Simulation summary

With WC, we obtain for HgHfF6 in Fm-3m a computed minimum direct band gap of 4.352 eV.
Calculations on GaAlAsSb in Pmm2 (4.5 GPa) with HSE06 yield a computed minimum direct band gap of 1.134 eV.
With HSE06, we obtain for BaMg2As2O8 in R-3 (3 GPa) a computed minimum direct band gap of 5.745 eV.
With HSE06, we obtain for Ga3AlPAs3 in P3m1 ((0001) biaxial strain, ε = +2%) a computed minimum direct band gap of 1.320 eV, an E_strain of 9.685 meV/atom and an average of the two in-plane principal stresses (tension taken as positive) of 3.362 GPa.
Calculations on NaSeO4 in P-1 with HISS yield a computed minimum direct band gap of 6.979 eV, an isotropic shear modulus μ (Hill approximation) of 15.69 GPa, a VRH-averaged elastic modulus E of 40.06 GPa, a polycrystalline Poisson's ratio ν (Hill average) of 0.276, a polycrystalline longitudinal sound velocity of 3.976 km s⁻¹ and a polycrystalline transverse sound velocity of 2.210 km s⁻¹.
Calculations on Ag4S3O3 in P1 (-2% biaxial strain in the (100) plane) with GW (G₀W₀@HSE06) (remark: doubtful) yield a computed minimum direct band gap of 1.136 eV.
Calculations on MgZnAl4O8 in R3m with HSE06 yield a computed minimum direct band gap of 5.842 eV.
Calculations on ordered Cd0.5Zn0.5S in P-4m2 with LDA yield a computed minimum direct band gap of 1.204 eV.
Calculations on BeZn2STe2 in P6_3mc (+3% biaxial strain in (11-20), no Poisson relaxation) with HSE06 yield a computed minimum direct band gap of 1.217 eV, an E_strain of 18.00 meV/atom and an average of the two in-plane principal stresses (tension taken as positive) of 3.797 GPa.
With r²SCAN+D3(BJ), we obtain for KSrHgSb in F-43m a computed minimum direct band gap of 1.296 eV.
With PBEsol, we obtain for Zn2TiO4 in Imma a computed minimum direct band gap of 1.679 eV. In the lab, Zn2TiO4 (cubic inverse spinel, Fd-3m) shows an optical gap of 3.56 eV (direct Tauc plot, phase assigned within multiphase powder, diffuse reflectance Tauc plot).
Calculations on GaAl4N5 in Immm with HSE06 yield a computed minimum direct band gap of 4.838 eV.
Calculations on LiAlI4 in I-4 (-0.5% biaxial strain in the (100) plane) with Hartree-Fock+SOC yield a computed minimum direct band gap of 10.56 eV.
With vdW-DF-C09, we obtain for CsO3Cl in P21/m (remark: doubtful: it relaxed to a cell whose proportions differ from the given one's by over 8%) a computed minimum direct band gap of 5.126 eV.
With PBEsol0, we obtain for AlGeP in P3m1 a computed minimum direct band gap of 2.458 eV.
Calculations on Li3NbS3Te in R3m ((0001) biaxial strain, ε = +2%) with HSE06 yield a computed minimum direct band gap of 3.373 eV.